Simulation summary

We ran revPBE on a two-dimensional crystal of chromium oxybromide (CrOBr) and found that its highest spin moment of any atom is 2.403 μ_B.

We ran PBE on a neutral Se vacancy in PdSe2 [Pa-3] (24-atom cell) and found that its average displacement of first-nearest-neighbor atoms away from the defect site is 0.014 Å and its maximum atomic displacement in the host lattice is 0.155 Å.